DFT results

## TiWC2 (space group R-3m)
MACE-MPA-0 (machine-learned potential) results
lowest optical-branch frequency at the BZ center (negative for an imaginary mode): 95.53 cm^-1